{"formula": "Sr4Os6O19 (100) surface", "sg": "#197", "xc": "RPBE", "RPBE adsorption energy of O [eV]": 0.40, "RPBE adsorption energy of Cl [eV]": -1.12, "ΔE_O* − ΔE_Cl* (RPBE) [eV]": 1.51}
{"formula": "Fe2Co3Si (010) surface", "sg": "#65", "xc": "RPBE", "RPBE adsorption energy of O [eV]": -0.382}
{"formula": "Y2Co12P7 (12-31) surface", "sg": "#174", "xc": "RPBE", "RPBE adsorption energy of O [eV]": -0.898}
{"formula": "cementite-type Fe3B (011) surface", "xc": "RPBE", "RPBE adsorption energy of O [eV]": -0.569}
{"formula": "NbW", "sg": "#65", "xc": "RPBE", "RPBE adsorption energy of O [eV]": -1.81}
{"formula": "Ti5N2", "sg": "#15", "xc": "RPBE", "remark": "−3.07 eV and −3.35 eV on other faces", "RPBE adsorption energy of O [eV]": -3.073}
{"formula": "Te", "sg": "P3121", "case": "(10-10) surface", "xc": "RPBE", "RPBE adsorption energy of O [eV]": 1.829, "ΔE_OOH* (RPBE) [eV]": 4.72, "RPBE adsorption energy difference ΔE_O − ΔE_OOH [eV]": -2.89}
{"formula": "NdMnIrSi2 (001) surface", "sg": "#119", "xc": "RPBE", "RPBE adsorption energy of O [eV]": -1.50, "ΔE_OOH* (RPBE) [eV]": 2.37, "RPBE adsorption energy difference ΔE_O − ΔE_OOH [eV]": -3.87}